{"compound": "V₄MoRh₅", "space_group": "P4/mmm", "system": "substitutional Nb impurity at the vanadium site (Nb(V)) (site 2 of 2), 12.5% Nb-doped", "method": "r²SCAN+SOC", "density of states within about 0.4 eV of the Fermi level [states/eV per atom]": 0.962}